DFT results

monoclinic Na3Mg2BiO6 (#12); DFT-LDA; calculated band gap: 2.0 eV
tetragonal Pd6Au2Mg3Cd (#107), on the lattice of Pd6Au2Zn3Cd; DFT (PBEsol); calculated band gap: 0.0 eV